Simulation summary

- Si, at 10 GPa: PBE enthalpy with the Pm-3m phase taken as zero -90.79 meV/atom